First-principles data

r2SCAN+SOC predicts that a neutral vacancy on the zinc sublattice (site 3 of 3) in orthorhombic Sr5Zn6 (#65) (33-atom cell, Sr-rich) (remark: doubtful: it includes the strain energy of another functional's geometry) has a formation energy of 0.4 eV.